Calculated properties

C15 NbCr2 in Fd-3m by DFT (LDA) -> computed E_gap 0.00 eV
ReSeTe in Pm by PBE+D3(BJ) -> computed E_gap 0.00 eV
PbLa2TiO6 in R-3 by r2SCAN0 -> computed E_gap 4.25 eV
orthorhombic strontium zirconium trioxide in Pnma, uniaxial [010] strain of -0.75% by rev-vdW-DF2 -> computed E_gap 3.71 eV